At the PBEsol, quasi-harmonic to first order level, TiVMoB7 (R-3m) shows a direction-averaged linear CTE at 300 K from PBEsol of 5.2 ppm/°C, a DFT-PBEsol average linear TEC in the range 300–1000 K of 7.3 ppm/°C, a PBEsol Grüneisen parameter γ at 300 K of 1.45 and a PBEsol thermal pressure coefficient at 300 K of 4.38 MPa/K.